Calculated properties

With binary-encounter-Bethe (BEB) theory on G0W0 levels//ωB97X-D3(BJ), we obtain for gaseous HfCp2(OMe) (name: bis(cyclopentadienyl)(methoxo)hafnium) (remark: not checked against measurements) a total ionization cross section at an incident electron energy of 50 eV of 33.7 Å², a total ionization cross section at an incident electron energy of 70 eV of 35.2 Å², a total ionization cross section at an incident electron energy of 100 eV of 33.9 Å², a total ionization cross section at an incident electron energy of 200 eV of 26.6 Å², a total ionization cross section at an incident electron energy of 500 eV of 15.5 Å² and a total ionization cross section at an incident electron energy of 1000 eV of 9.37 Å².

Calculations on Hf-site co-substituted SrHfO3 perovskite (1 In + 1 Nb, 8-f.u. cell) (lowest-energy ordering found, zero-stress cell, space group P-1, pseudocubic lattice parameters a ≤ b ≤ c, single domain at 0 K under fixed strain) with PBEsol (remark: the same calculation in r2SCAN+rVV10 missed its lab check) yield an average total (electronic + ionic) dielectric constant of 35.2, an a-axis static dielectric constant of 39.4, a b-axis static dielectric constant of 37.1 and a static permittivity parallel to the c axis of 29.0.

With LAK on r²SCAN geometries, we obtain for an O atom (bonded to 4 In; 2.59 Å from the defect) at interstitial H (charge -1; as H on metal; nearest metals In at 1.8 Å, In at 1.8 Å, In at 3.2 Å, In at 3.5 Å and In at 3.6 Å) in amorphous In-Zn oxide (In:Zn = 2:1) (remark: such values missed their lab check; a learned potential made the glass; usually not the lowest form at this charge; includes a lasting rearrangement of the glass) an oxygen-17 quadrupolar coupling C_Q of -1.33 MHz.

Calculations on an Ir-for-Si substitution (Ir_Si) in cubic ruthenium monosilicide (Pm-3m, no. 221) with r2SCAN yield an Ir Bader charge of -0.44 e, an Ir site moment, m(Ir) of 0 Bohr magnetons, a relaxation volume of 4.6 Å^3, a shortest Ir-Ru interatomic distance of 2.59 angstrom and a shortest Ir-Si interatomic distance of 2.89 angstrom.

Calculations on a surface Ga atom (bonded to 3 O, and to O of the adsorbate; 0.2 Å below the adsorbate-free surface's top heavy atom) beside intact adsorbed MoO2Cl2 on clean (010) surface of β-Ga2O3 (adsorption density 0.73 nm⁻²) with HSE06 ΔSCF on r²SCAN+rVV10 geometries (remark: its lab check passed, but had no case like this; the surface is metastable, as it has a lower form; its calibration, in a metal, may not carry over; at best metastable, as a reacted form is lower) yield a binding energy Eb of the gallium 2p3/2 level with respect to the vacuum level of the surface without adsorbates (calibrated to one measured line) of 1122.79 eV.

With PBEsol, we obtain for Lu2Au2In (P4/mbm) (remark: not checked against measurements; the lattice has imaginary phonons at 295 K in one or more functionals) a total Fermi surface area, summed over both spins of 19.2 Å⁻², an average Fermi velocity of 5.90 ×10⁵ m/s and an electronic density of states at the Fermi energy, N(EF) of 0.516 states/(eV atom).

Calculations on the protonolysis reaction Si(OCH3)4(g) + HCOOH(g) → Si(OCH3)3(OCHO)(g) + CH3OH(g) with transition-state theory with Eckart tunneling on r²SCAN-D4//ωB97X-D3(BJ) (remark: the same calculation in ωB97M-V missed its lab check on rates) yield a log10(k∞/cm³ molecule⁻¹ s⁻¹) at 100 °C of -20.6, a log10(k∞/cm³ molecule⁻¹ s⁻¹) at 200 °C of -19.6, a log10(k∞/cm³ molecule⁻¹ s⁻¹) at 300 °C of -18.9 and a log10(k∞/cm³ molecule⁻¹ s⁻¹) at 400 °C of -18.3.

Calculations on gaseous Ru(cod)(CO)2 (name: dicarbonyl(1,5-cyclooctadiene)ruthenium) with binary-encounter-Bethe (BEB) theory on G0W0 levels//ωB97X-D3(BJ) (remark: not checked against measurements) yield a ⟨σ_ion v⟩ for Maxwellian electrons at kT_e = 2 eV of 1.8e-15 m³/s, a ⟨σ_ion v⟩ for Maxwellian electrons at kT_e = 3 eV of 1.1e-14 m³/s, a ⟨σ_ion v⟩ for Maxwellian electrons at kT_e = 5 eV of 5.6e-14 m³/s and a ⟨σ_ion v⟩ for Maxwellian electrons at kT_e = 10 eV of 2.6e-13 m³/s.

Calculations on a N–Si defect pair (N_O–Si_Zr) in baddeleyite (zirconium dioxide) (charge 0, spin 1/2, on the O site with 4 Zr at a mean 2.21 Å, about C1 symmetry, nucleus: Zr with 6 O at 2.00 to 2.27 Å and 1 N at 2.86 Å, 2.86 Å from the atom with the most spin) with HSE06 (remark: this charge is never the stable one; the isotropic part is numerically unsure by about 3 MHz; the isotropic part lacks core polarization) yield a ⁹¹Zr principal hyperfine coupling constant of smallest magnitude of 0.72 MHz, an A(⁹¹Zr) principal value (middle in magnitude) of 0.81 MHz and an A(⁹¹Zr) principal value (largest in magnitude) of -3.34 MHz.

Calculations on SiMe2(NMe2)2 adsorbed on bare MgO(100) (molecular adsorbate, areal density 0.71 nm⁻²) with r²SCAN+rVV10 yield a substrate deformation energy E_def,sub of 0.20 eV, a deformation energy of the adsorbate of 0.55 eV, an interaction energy (E_int) of the distorted fragments, adsorbate and surface of -1.72 eV and a nonlocal dispersion contribution to the adsorption energy of -0.60 eV.

Calculations on diffusion of the pair of substitutional Cu and a vacancy on Si sites in bulk C11b MoSi2 with r2SCAN (remark: not checked against measurements) yield an energy barrier for migration of 0.59 eV.

With r²SCAN with a full core hole, we obtain for an O atom (of a hydroxyl; neighbours Ga at 1.94 Å (which has 5 O), Ga at 1.95 Å (5 O); H at 0.969 Å; 0.97 Å from the defect) at interstitial H (charge +1; as a hydroxyl; nearest metals Ga at 2.5 Å, Ga at 2.6 Å, Ga at 2.6 Å, Ga at 3.1 Å and Ga at 3.2 Å) in In-Ga-Zn oxide (amorphous, 1:4:1 metal atomic ratio) (remark: such values missed their lab check; a learned potential made the glass) a defect-induced shift of the same atom's O K-edge onset of 1.16 eV and an O K-edge XAS centroid shift vs. the same atom in the defect-free structure of 0.61 eV.

Calculations on a C atom (in a molecule with no bond to the surface; bonded to 2 H, N and C) of intact adsorbed (3-aminopropyl)triethoxysilane on (0001) surface of β-Si3N4 with NH2 and NH coverages of 6.0 and 6.0 nm⁻² (adsorption density 0.67 nm⁻²) with HSE06 ΔSCF on r²SCAN+rVV10 geometries (remark: not checked against measurements) yield a core-level C 1s binding-energy shift (relative to C bonded to 2 H, N and C in gaseous APTES) of -0.96 eV.

With r2SCAN, we obtain for ZnO (P63mc) (wurtzite structure, under a constant hydrostatic pressure of 4 GPa, in tension along [2-1-10], other stresses relaxed, stress and strain counted from the hydrostatic state) a lowest vibrational frequency of a small supercell strained 15% in tension (rigid translations removed, imaginary shown as negative) of 1.93 THz.

With optB88-vdW//rev-vdW-DF2, we obtain for adsorbed CH3OH on Mo(321) with preadsorbed F at 10.8 atoms/nm² (in-plane cell area 1.11 nm²) (remark: the same calculation in rev-vdW-DF2 missed its lab check on clean surfaces) a surface binding energy of the adsorbate, Eb (negative if bound) of -0.71 eV and a shift in adsorption energy vs. the clean surface (positive if weaker) of 0.34 eV.

With HSE06, we obtain for a Pt-for-Ga substitution (Pt_Ga) in monoclinic Al7GaN8 (Cm, no. 8) (atomically ordered alloy, each species in equilibrium with its pure elemental phase) (remark: a hybrid suits this metal reservoir poorly; not checked against measurements) a charge-state -2 formation energy (EF at the VB maximum) of 12.15 eV and a charge-state -3 formation energy (EF at the VB maximum) of 16.38 eV.

With r²SCAN ΔSCF, we obtain for an Y–Li defect pair (Y_Hf–Li_i) in m-hafnia (charge 0, atom: O with 1 Li at 1.97 Å, 3 Hf at 2.17 to 2.27 Å and 1 Y at 2.38 Å, 2.0 Å from the defect) (remark: such values missed their lab check) an O 1s core-level shift relative to the same site in the perfect crystal of -0.09 eV, an O 1s BE shift referenced to the mean over O sites in the pristine host of 0.15 eV, an initial-state component of the oxygen 1s XPS chemical shift, referenced to the same crystallographic site in the defect-free host of -0.10 eV and a ΔEB(O 1s) due to final-state effects (vs. the same site in the pristine host) of 0.01 eV.

With PBE0-D3(BJ)/SMD//B3LYP-D4, we obtain for the aqueous cleavage of the Si-N bond of Si(OSi(OH)3)(OH)2-NHSiH3 (a cluster model of nitride with silica on it) by two HF (3 extra explicit H2O, [preassociated etchant] = 1 M, associative mechanism) (remark: this method missed its lab check) a Gibbs free energy of association of the separated reactants into the reactant complex at 25 °C of 14.5 kJ/mol, a ΔG‡(TS1) vs. separated reactants (Si–F formation + H transfer, 25 °C) of 32.7 kJ/mol, a G_rel of the intermediate (adduct, 25 °C, separated reactants as reference) of -12.3 kJ/mol, a ΔG(isolated reactants → transition state 2) for cleavage of the Si–N bond at 25 °C of -4.7 kJ/mol and a relative free energy of the product complex (PC) at 25 °C, with the sum of the isolated reactants set to zero of -55.4 kJ/mol.

Calculations on an intermediate of the gas-phase protolysis Ti(CH3)2Cp2 + HI → Ti(CH3)Cp2I + CH4 (singlet PES, new H–C bond alongside the initial Ti–C bond, without any other reacting bonds) with ωB97M-V//ωB97X-D3(BJ) (remark: not checked against measurements) yield an enthalpy change from the free reactants at 298 K of -40.9 kJ/mol.

Calculations on the reaction Ti(N(CH3)2)2Cl2* + SiH3* → Ti(N(CH3)2)2Cl* + SiH3Cl* on Si/Ti-terminated Ti5Si3(0001) with harmonic transition-state theory on RPBE//rev-vdW-DF2 (remark: the program warned about an electronic state; the barrier may be too low, as DFT didn't follow the whole path; the barrier may be far too high, as the path may not begin at the reactant's lowest pose) yield a common logarithm of the rate constant of the forward reaction in s⁻¹ per site, at 200 °C and unit coverages of 2.6, a common logarithm of the rate constant of the forward reaction in s⁻¹ per site, at 300 °C and unit coverages of 4.4, a common logarithm of the rate constant of the forward reaction in s⁻¹ per site, at 400 °C and unit coverages of 5.7 and a log10 of the reverse rate coefficient in s⁻¹ per surface site at 300 °C, for unit coverages of the reacting species of 4.2.

Calculations on the ligand-exchange equilibrium [MoO2(C3H2O4)(OH)(H2O)]⁻ + C3H4O4 ⇌ [MoO2(C3H2O4)(C3H3O4)(H2O)]⁻ + H2O in water (ligand, in any protonation state: malonate) with r²SCAN-D4/SMD//B3LYP-D4 with 12 explicit outer waters (remark: not checked against measurements, and ωB97M-V/SMD's mean absolute error on binding constants is 2.5 log units) yield a log K value for the reaction at 25 °C of -3.6.

Calculations on an N vacancy (charge +1; 6.1 Å into the Al0.25Ga0.75N from the interface at the Ga face (0001) of GaN; nearest its centre are Ga at 2.0 Å, Ga at 2.0 Å and Ga at 2.0 Å) in a stack of Al0.25Ga0.75N grown pseudomorphically on GaN(0001) with PBEsol on HSE06 geometries (remark: atoms' shifts narrowly missed their lab check; one small model of the interface; the alloy is an ordered stand-in) yield a defect-induced initial-state Ga 2p binding-energy shift averaged over 3 atoms 2.0 Å from the defect center of 0.89 eV, a change in initial-state Al 2p binding energy caused by the defect at one atom 2.0 Å from its centre of 1.07 eV, a defect-induced initial-state N 1s binding-energy shift averaged over 5 atoms 3.1 Å from the defect center of 0.50 eV, a change in N 1s binding energy on introducing the defect (initial-state model, 6-atom average for the lower-valued of 2 kinds of site 3.2 Å from the defect centre) of 0.46 eV, an initial-state N 1s core-electron binding energy shift (ΔCEBE) induced by the defect on one atom lying 3.2 Å from its centre, the higher in value of 2 classes at that radius of 0.55 eV and a change in initial-state Ga 2p binding energy caused by the defect at one atom 3.2 Å from its centre of 0.37 eV.

With r²SCAN+rVV10, we obtain for the band of the Mo-Cl stretch of Cl bonded to Mo (one mode per cell) at the reacting site after the step MoO2Cl2 → MoO2Cl* + Cl* on Cu(100) (clean) (in-plane cell area of 1.0 nm²) (remark: the product may have lower forms) a mean length of the bonds involved in the stretch of 2.258 angstrom and a Cartesian IFC between the bonded atoms in the bond direction of 14.5 eV/Å².

Calculations on a Si–vacancy defect pair (Si_As–V_B) in cubic boron arsenide (F-43m, no. 216) (charge -2, atom: As with 3 B at 2.06 to 2.10 Å, 2.0 Å from the defect) with HSE06 ΔSCF on r²SCAN geometries (remark: such values missed their lab check; one k-point can split like atoms by about 0.3 eV) yield a binding-energy shift of the As 3d photoemission peak from its position in the defect-free material of -2.05 eV.

Calculations on F on O's site in amorphous InGaZnO4 of low density (5.53 g/cm³) (at an O site originally bonded to Zn at 1.98 Å, In at 2.15 Å, In at 2.40 Å, In at 2.40 Å) with HSE06 (relaxed in HSE06) (remark: a learned potential made the glass; not checked against measurements; one site in one model) yield a Fermi level, counted upwards from the conduction band minimum, at which the ion takes two electrons and parts into a neutral O vacancy and a distant ion (charge +1) of 0.39 eV.

With HSE06, we obtain for an Al interstitial (Al_i) in monoclinic BiSbTe3 (P2/m, no. 10) (ordered alloy) (remark: an unsure finite-size correction; a lower state may be missing; spin-orbit coupling matters here, and is left out; this method missed its lab check) a transition level ε(+1/+3) measured from the VBM of 0.36 eV and a transition level ε(+1/+3) measured down from the CBM of 0.28 eV.

Calculations on atomic H adsorbed on Si-terminated C54-TiSi2(111) precovered with 13.9 H per nm² (in-plane cell area 1.36 nm²) with rev-vdW-DF2 (remark: the surface itself rearranges; may include a further rebuilding of the surface) yield a net QTAIM charge on the adsorbate of -0.63 e, a ΔΦ (after minus before adsorption) of -0.05 eV and a largest harmonic frequency of the adsorbed species of 1498 cm^-1.

Calculations on an O atom (bonded to 4 In; 2.58 Å from the defect) at an O vacancy (charge +2; the missing O was bonded to 3 In; nearest metals In at 2.3 Å, In at 2.5 Å, In at 3.2 Å, In at 3.6 Å and In at 3.7 Å) in amorphous In-Zn oxide (In:Zn = 5:1) with r2SCAN (remark: such values missed their lab check; a learned potential made the glass; includes a lasting rearrangement of the glass) yield an oxygen-17 quadrupolar coupling C_Q of 2.72 MHz and an electric field gradient asymmetry parameter of 0.50.

With PBEsol ΔSCF on r²SCAN geometries, we obtain for a N–S defect pair (N_C–S_C) in diamond (carbon) (charge +1, atom: S with 3 C at 1.67 to 1.68 Å and 1 N at 2.15 Å, part of the defect) (remark: such values missed their lab check, which had only other elements; one k-point can split like atoms by about 0.3 eV) a S 2p XPS chemical shift vs. S on the C site (q = +2) of -3.53 eV.

Calculations on Al(C2H5)(CH3O)* → Al(CH3O)* + C2H5* on D0₂₃ ZrAl3(110) (Al-terminated) with r²SCAN+rVV10//rev-vdW-DF2 (remark: the same calculation in rev-vdW-DF2 missed its lab check) yield a reaction barrier measured from the adsorbed reactant of 0.90 eV.

With PBE0-D3(BJ) on r²SCAN+rVV10 geometries, we obtain for the reaction Si-O + HBr → Si-Br + H-O of one molecule with one Si-O bond in borophosphosilicate glass (BPSG) with 3 B and 2 P atoms per 14 Si atoms (Si28B6P4O75 cell) (representative scissile bond of 1.63 Å, attacked Si center 4-fold coordinated by O, departing O 2-fold by Si with a bond angle of 141°) (remark: the same calculation in r2SCAN+rVV10 missed its lab check on reaction energies; the glass is a bond-switching model) a product-state energy with the free molecule plus empty glass as the zero of energy (negative = more stable) of 0.87 eV.

With HSE06, we obtain for Hf on Sb's site in orthorhombic Sb2Se3 (Pnma) (on the 4c site with 5 Se neighbours at a mean 2.84 Å) (remark: this method missed its lab check) a maximum stable charge state of 1 e and a lowest stable charge state q of -1 e.